Calculated properties

Formula  Space group  Functional  Result  experimental value
CdMg14CuO16  Pmmm  r2SCAN+U  calculated density 4.17 g/cc; E_hull (compound itself excluded from the hull) 37 meV/atom  -
Ti3C2Sb2  R-3m  r²SCAN  calculated density 5.96 g/cc; E_hull (compound itself excluded from the hull) -13 meV/atom; cohesive energy per atom 5.66 eV atom⁻¹; DOS at EF 0.24 per eV per atom  -
Ni2BaB2  Cmcm  r²SCAN  calculated density 5.70 g/cc; E_hull (compound itself excluded from the hull) -43 meV/atom; cohesive energy per atom 5.11 eV atom⁻¹; DOS at EF 0.43 per eV per atom  -
TaLa2SrS6Cl  P21  r²SCAN  calculated density 4.52 g/cc; E_hull (compound itself excluded from the hull) 41 meV/atom; cohesive energy per atom 5.40 eV atom⁻¹  -
Ru2ThY  Amm2  r²SCAN  calculated density 10.03 g/cc; E_hull (compound itself excluded from the hull) 147 meV/atom; cohesive energy per atom 5.97 eV atom⁻¹; DOS at EF 1.00 per eV per atom  -
Zn9Ge8Ta2O30  R3  r²SCAN  calculated density 6.77 g/cc; E_hull (compound itself excluded from the hull) 30 meV/atom; cohesive energy per atom 4.90 eV atom⁻¹  -
MoTi2Te2S4  R-3m  r²SCAN  calculated density 4.73 g/cc; E_hull (compound itself excluded from the hull) 32 meV/atom; cohesive energy per atom 4.58 eV atom⁻¹; DOS at EF 0.13 per eV per atom  -
NaSiO4H3  P-31c  r2SCAN+rVV10  calculated density 2.29 g/cc; E_hull (compound itself excluded from the hull) 27 meV/atom; cohesive energy per atom 4.60 eV atom⁻¹  -
KBeVO4  I-4  r²SCAN  calculated density 2.59 g/cc; E_hull (compound itself excluded from the hull) -8 meV/atom; cohesive energy per atom 5.63 eV atom⁻¹  -
TlSbO3  P213  r²SCAN  calculated density 8.39 g/cc; E_hull (compound itself excluded from the hull) 56 meV/atom; cohesive energy per atom 3.94 eV atom⁻¹  -
SnAg2BaS4  I222  r2SCAN+rVV10  calculated density 5.04 g/cc; E_hull (compound itself excluded from the hull) -31 meV/atom; cohesive energy per atom 3.97 eV atom⁻¹  density 5.003 g/cm³ (orthorhombic, single crystal, X-ray density)
TiSr2GeO6  Fm-3m  r²SCAN  calculated density 5.69 g/cc; E_hull (compound itself excluded from the hull) 9 meV/atom; cohesive energy per atom 5.90 eV atom⁻¹  -
LiNa3Si3B9  R-3m  r2SCAN+rVV10  calculated density 2.12 g/cc; E_hull (compound itself excluded from the hull) 27 meV/atom; cohesive energy per atom 4.89 eV atom⁻¹  -
VFeB6  Pmn21  r²SCAN  calculated density 4.83 g/cc; E_hull (compound itself excluded from the hull) 26 meV/atom; cohesive energy per atom 6.14 eV atom⁻¹; DOS at EF 0.26 per eV per atom  -
AlCdSbTe  R3m  HSE06+D3  calculated density 5.16 g/cc  -
SrCaSiO4 (calcium strontium orthosilicate)  Pnma  r²SCAN  calculated density 3.55 g/cc; E_hull (compound itself excluded from the hull) 54 meV/atom; cohesive energy per atom 6.09 eV atom⁻¹  SrCaSiO4 (α'L, Pna21): density 3.946 g/cm³ (X-ray density)